Calculated properties

Task: estimate the r2SCAN on PBEsol geometries result for O atoms randomly occupying interstitial sites in ruthenium [P6₃/mmc] (3.1 defects per 100 lattice sites).
Answer: g(EF), electronic density of states per atom at the Fermi level 0.78 states/(eV atom)

Q: What does harmonic transition-state theory on rev-vdW-DF2 give for the formation of AlH* and N(CH₃)₃* from AlH(N(CH₃)₃)* on the (111)-oriented Ni surface (remark: this method missed its lab check on barriers; only an estimate, as no saddle converged; further bonds break past the saddle)?
A: The log10 of the forward rate constant in s⁻¹ at 200 °C is 1.9, the log10 of the forward rate constant in s⁻¹ at 300 °C is 4.0, the log10 of the forward rate constant in s⁻¹ at 400 °C is 5.6 and the log10 kb (s⁻¹ per site, unit coverages) at 300 °C is 5.5.

Task: estimate the r2SCAN+rVV10 result for the etch step (*Si)2(*SiH)SiH + HF(g) + H2O(g) → (*Si)2SiHF + *SiH2 + H2O(g) (HF breaking the Si-Si dimer bond, with H2O as the proton's relay) on (2×1) Si(100) with H on every dimer atom, one each (cell area 1.18 nm²) (remark: this method missed its lab check on barriers).
Answer: intrinsic barrier from the adsorbed state 1.26 eV, ETS − E_separated reactants 0.54 eV and energy barrier of the back reaction from the adsorbed products 2.04 eV

Task: estimate the rev-vdW-DF2//r2SCAN+rVV10 result for the reaction [C2H3O2]* + MoF6 → F* + [C2H3O2]MoF5* at a full inhibitor layer of acetic acid (bound by AcOH → C2H3O2* + ½ H2; 7.4 per nm²), less one molecule per cell, on W (110), bare (supercell area of 1.48 nm²) (remark: not checked against measurements; from a constrained structure, not a true saddle; its electronic state is in doubt).
Answer: energy of the transition state with respect to the separated reactants 1.58 eV

Q: What does r2SCAN-D4//PBE0-D3(BJ) give for the gas-phase reaction Cd(NEt2)2 → Cd(NHEt)(NEt2) + C2H4 (remark: not checked against measurements)?
A: The reaction enthalpy at 298 K is 89.7 kJ mol⁻¹.

Task: estimate the G0W0 from r2SCAN + r2SCAN relaxation energies result for the Mo_Al defect in α-aluminum oxide (remark: less sure for a partly filled d or f shell; an unsure finite-size correction; the host's gap may be too narrow; not converged with the cell's size; not checked against measurements).
Answer: (2+/3+) CTL above the VBM 2.15 eV

Q: What does HSE06 + Boltzmann transport with a constant relaxation time give for NiP [Pbca] (r2SCAN structure, axes a < c < b) (remark: the same calculation in r2SCAN missed its lab check on Hall coefficients for a constant mean free path; the mean Hall coefficient's sign depends on the scattering that is assumed)?
A: The ordinary low-field Hall coefficient RH for B ∥ a at 295 K (negative for electrons) is 6.79 ×10⁻¹⁰ m³/C, the ordinary Hall coefficient R0 at 295 K in a weak field parallel to b (negative for electron-like carriers) is -1.79 ×10⁻¹⁰ m³/C, the ordinary part of the weak-field Hall coefficient at 295 K for H//c (RH < 0 if electron-like) is -12.0 ×10⁻¹⁰ m³/C and the ordinary Hall effect (OHE) coefficient averaged over orientations at 295 K (weak field, negative for electrons) is -2.35 ×10⁻¹⁰ m³/C.

Q: What does RPBE give for Zn lattice-matched in-plane to an Cu(110) substrate (remark: the same calculation in r2SCAN+rVV10 missed its lab check on wetting)?
A: The ΔEf (ML 1) per atom vs. unstrained bulk metal, negative for wetting is -0.43 eV, the layer-resolved formation energy per atom, ML 2, relative to unstrained bulk metal is -0.01 eV, the layer-resolved formation energy per atom, ML 3, relative to unstrained bulk metal is -0.03 eV, the difference in surface energy between the 1 ML-covered and clean substrate, film atoms referenced to the bulk metal is -0.72 J/m², the cohesive energy per atom of the first monolayer on the substrate, including film–substrate bonding, vs. free atoms (positive = bound) is 1.17 eV and the energy of the substrate-capped first monolayer relative to the uncapped overlayer, per film atom is 0.20 eV.

Task: estimate the scalar-relativistic ωB97M-V result for an isolated pair of neutral Br and Zr atoms (lowest electronic state found, relative to the separate atoms) (remark: not checked against measurements).
Answer: pair potential V(r) at r = 1.3 Å 54.29 eV, pair potential V(r) at r = 1.4 Å 35.46 eV, pair potential V(r) at r = 1.5 Å 22.38 eV, pair potential V(r) at r = 1.6 Å 13.45 eV, pair potential V(r) at r = 1.8 Å 3.112 eV and pair potential V(r) at r = 2 Å -1.604 eV

Q: What does ωB97M-V/SMD//B3LYP-D4 give for the first transition state in the aqueous cleavage of the Si-O bond of Si(OH)3-OGe(OH)3 (a cluster model of SiGe's oxide) by OH⁻ (3 further explicit waters, etchant at 1 mol/L, associative path; at this point: Si-O forms and H transfer)?
A: The WBI(Si–O_leaving) is 0.71, the IAO partial charge of the central Si is 1.87 e, the q_IAO(leaving O) is -1.00 e and the Wiberg bond order (WBO) of the forming silicon–oxygen bond is 0.37.

Task: estimate the r²SCAN result for ZrB2 [P6/mmm] (AlB2-type structure, in shear on (0001) along [2-1-10], other stresses relaxed).
Answer: relative volume change at 1.4% shear strain 0.0 %, relative volume change at 3.5% shear strain 0.1 %, relative volume change at 7% shear strain 0.6 %, relative volume change at 10.5% shear strain 1.2 %, relative volume change at 14% shear strain 2.2 % and relative volume change at 17.5% shear strain 3.3 %

Task: estimate the r2SCAN+rVV10 result for hexafluorobutadiene adsorbed on a free monolayer of WSe2 (not dissociated, surface concentration 0.66E14 cm-2).
Answer: net QTAIM charge of the adsorbate -0.04 e and adsorption-induced vacuum level shift -0.06 eV